With PBEsol, we obtain for Mo2SSe3 (space group P-6m2, hexagonal) (biaxial ε∥ = -1.5%, (0001) plane) a calculated smallest direct gap of 1.188 eV.
Calculations on Al3Ga4P7 (space group R3m, rhombohedral) (R3m atomic arrangement with 43% mixed pairs) with PBE yield a calculated smallest direct gap of 1.729 eV.